First-principles data

PBE+D3(BJ) run on tsumoite (bismuth monotelluride), under biaxial strain of -1.5% in the (0001) plane (remark: doubtful: the gap is so narrow that the bands may be crossed or inverted) finished: theoretical lowest direct band-gap energy E_dir = 0.016 eV